(2×1)-reconstructed Si(100) surface with one Si–OH and one Si–H per dimer, all Si–OH on the same side of the row, N atom (in a molecule with no bond to the surface; bonded to 3 C; accepting an H bond from O) of intact adsorbed NMe3, coverage 0.85 per nm² | r2SCAN+rVV10 (remark: the surface is metastable, as it has a lower form) | N–C bond length 1.46 Å | H···A hydrogen-bond length (accepted from O) 1.56 Å | z − z(top heavy atom of the adsorbate-free surface) 1.8 Å
hydroxylated (-111) surface of monoclinic HfO$_2$ with 2.3 terminal and 2.3 bridging OH groups per nm², N atom (bonded to 2 C and Al) of intact adsorbed Al(NMe2)3, coverage 0.76 per nm² | r2SCAN+rVV10 | N–C bond length 1.44 Å | N–Al bond length 1.83 Å | z − z(top heavy atom of the adsorbate-free surface) 2.6 Å